Be4CdTe5 (space group I-4), temperature: 300 by r2SCAN => r2SCAN-BTE phonon thermal conductivity at 300 K, maximised over all directions 11.77 W/mK, average LTC at 300 K excluding isotope scattering, from r2SCAN Boltzmann transport calculations 12.61 W/mK, 4ph scattering rate Γ_4ph normalised by the total rate for heat-carrying modes at 300 K (BTE with r2SCAN force constants) 7.3 %, phonon mean free path at which the normalized cumulative κL reaches 0.5 (BTE with r2SCAN, T = 300 K) 173.6 nm, BTE-calculated LTC along the a axis at 300 K using r2SCAN 11.77 W/mK, BTE-calculated b-direction phonon thermal conductivity κph at 300 K in r2SCAN 11.77 W/mK
HfSe3 (space group P21/m) by r2SCAN+rVV10 => r2SCAN-BTE phonon thermal conductivity at 300 K, maximised over all directions 8.01 W/mK, isotope effect P = κ_pure/κ_nat − 1 on the lattice thermal conductivity at 300 K in vdW-corrected r2SCAN 1.26 %
CsLiCdTe2 (space group I-4m2) by r2SCAN+rVV10 => r2SCAN-BTE phonon thermal conductivity at 300 K, maximised over all directions 1.49 W/mK
SrZn2O3 (space group Cmc21), temperature: 300, grain: 20 by r2SCAN => r2SCAN-BTE phonon thermal conductivity at 300 K, maximised over all directions 5.29 W/mK, average LTC at 300 K excluding isotope scattering, from r2SCAN Boltzmann transport calculations 4.50 W/mK, 4ph scattering rate Γ_4ph normalised by the total rate for heat-carrying modes at 300 K (BTE with r2SCAN force constants) 8.6 %, phonon mean free path at which the normalized cumulative κL reaches 0.5 (BTE with r2SCAN, T = 300 K) 14.6 nm, BTE-calculated LTC along the a axis at 300 K using r2SCAN 3.46 W/mK, BTE-calculated b-direction phonon thermal conductivity κph at 300 K in r2SCAN 4.60 W/mK
CdInAlTe4 (space group I-4) by r2SCAN+rVV10 => r2SCAN-BTE phonon thermal conductivity at 300 K, maximised over all directions 2.98 W/mK
HgGeTeO6 (space group P312) by r2SCAN => r2SCAN-BTE phonon thermal conductivity at 300 K, maximised over all directions 7.69 W/mK, relative increase in r²SCAN κ_lat at T = 300 K on removing phonon-isotope scattering 1.53 %
MgTeO4 (space group P21/c), temperature: 300 by r2SCAN => r2SCAN-BTE phonon thermal conductivity at 300 K, maximised over all directions 25.26 W/mK, average LTC at 300 K excluding isotope scattering, from r2SCAN Boltzmann transport calculations 19.21 W/mK, 4ph scattering rate Γ_4ph normalised by the total rate for heat-carrying modes at 300 K (BTE with r2SCAN force constants) 3.3 %, phonon mean free path at which the normalized cumulative κL reaches 0.5 (BTE with r2SCAN, T = 300 K) 52.1 nm, BTE-calculated LTC along the a axis at 300 K using r2SCAN 19.40 W/mK, BTE-calculated b-direction phonon thermal conductivity κph at 300 K in r2SCAN 17.60 W/mK
β-Ga2O3 (space group C2/m) by r2SCAN => r2SCAN-BTE phonon thermal conductivity at 300 K, maximised over all directions 22.24 W/mK
NaSbTeO6 (space group P-31c) by r2SCAN => r2SCAN-BTE phonon thermal conductivity at 300 K, maximised over all directions 17.75 W/mK
Ga2Cu2Te3Se (space group C2) by r2SCAN => r2SCAN-BTE phonon thermal conductivity at 300 K, maximised over all directions 9.39 W/mK
orthorhombic Sr2Ge (space group Pnma) by r2SCAN => r2SCAN-BTE phonon thermal conductivity at 300 K, maximised over all directions 1.26 W/mK
n = 2 Ruddlesden–Popper Ti2Sr3O7 by r2SCAN => r2SCAN-BTE phonon thermal conductivity at 300 K, maximised over all directions 5.68 W/mK
half-Heusler TiNiSn (space group F-43m) by r2SCAN+rVV10 => r2SCAN-BTE phonon thermal conductivity at 300 K, maximised over all directions 18.60 W/mK
Zn2HgSeS2 (space group Cmc21) by r2SCAN+rVV10 => r2SCAN-BTE phonon thermal conductivity at 300 K, maximised over all directions 2.49 W/mK
SnLa2O (space group Cmcm), temperature: 300 by r2SCAN (remark: without scattering by electrons; metallic, and in good metals electrons carry most of the heat; the lattice part leaves out scattering by electrons, so may be too high) => r2SCAN-BTE phonon thermal conductivity at 300 K, maximised over all directions 3.85 W/mK, average LTC at 300 K excluding isotope scattering, from r2SCAN Boltzmann transport calculations 3.24 W/mK, BTE-calculated LTC along the a axis at 300 K using r2SCAN 3.85 W/mK, BTE-calculated b-direction phonon thermal conductivity κph at 300 K in r2SCAN 2.63 W/mK, κph ∥ c (300 K, BTE, r2SCAN) 3.18 W/mK
NaSr4B3N6 (space group Im-3m) by r2SCAN => r2SCAN-BTE phonon thermal conductivity at 300 K, maximised over all directions 3.87 W/mK
Mg5BaAs4 (space group P-3m1) by r2SCAN+rVV10 => r2SCAN-BTE phonon thermal conductivity at 300 K, maximised over all directions 1.73 W/mK
CdHg2Se3 (space group Imm2), temperature: 300, grain: 20 by r2SCAN (remark: without scattering by electrons) => r2SCAN-BTE phonon thermal conductivity at 300 K, maximised over all directions 0.70 W/mK, average LTC at 300 K excluding isotope scattering, from r2SCAN Boltzmann transport calculations 0.61 W/mK, BTE-calculated LTC along the a axis at 300 K using r2SCAN 0.54 W/mK, BTE-calculated b-direction phonon thermal conductivity κph at 300 K in r2SCAN 0.70 W/mK, κph ∥ c (300 K, BTE, r2SCAN) 0.57 W/mK
RhSbSe (space group P213) by r2SCAN+rVV10 => r2SCAN-BTE phonon thermal conductivity at 300 K, maximised over all directions 18.15 W/mK, isotope effect P = κ_pure/κ_nat − 1 on the lattice thermal conductivity at 300 K in vdW-corrected r2SCAN 5.3 %
ThW2O8 (space group C2/c) by r2SCAN => r2SCAN-BTE phonon thermal conductivity at 300 K, maximised over all directions 1.19 W/mK
Hg2MgTe3 (space group Cc) by r2SCAN+rVV10 => r2SCAN-BTE phonon thermal conductivity at 300 K, maximised over all directions 0.49 W/mK
CuAu-I ordered GaInAs2 by r2SCAN => r2SCAN-BTE phonon thermal conductivity at 300 K, maximised over all directions 22.16 W/mK
Y2TeO6 (space group P212121) by r2SCAN => r2SCAN-BTE phonon thermal conductivity at 300 K, maximised over all directions 4.64 W/mK
Zn2GeTe4 (space group I-4), temperature: 300 by r2SCAN => r2SCAN-BTE phonon thermal conductivity at 300 K, maximised over all directions 5.46 W/mK, average LTC at 300 K excluding isotope scattering, from r2SCAN Boltzmann transport calculations 5.09 W/mK, 4ph scattering rate Γ_4ph normalised by the total rate for heat-carrying modes at 300 K (BTE with r2SCAN force constants) 8.5 %, phonon mean free path at which the normalized cumulative κL reaches 0.5 (BTE with r2SCAN, T = 300 K) 75.8 nm, BTE-calculated LTC along the a axis at 300 K using r2SCAN 5.46 W/mK, BTE-calculated b-direction phonon thermal conductivity κph at 300 K in r2SCAN 5.46 W/mK